Calculated properties

Task: estimate the CHGNet 0.3.0 (machine-learned potential) result for GeRu (space group P6<sub>3</sub>/mmc, no. 194) (input structure: wurtzite (B4)).
Answer: energy difference ΔE with respect to the P213 phase 536.8 meV/atom

Q: What does revTPSS give for GeTa (space group Immm, no. 71) (remark: doubtful: it includes the strain energy of another functional's geometry)?
A: The energy difference ΔE with respect to the P213 phase is 111.4 meV/atom.

Q: What does HSE06 give for PtTi (space group C2/m) (remark: doubtful: it includes the strain energy of another functional's geometry)?
A: The energy difference ΔE with respect to the P213 phase is -42.43 meV/atom.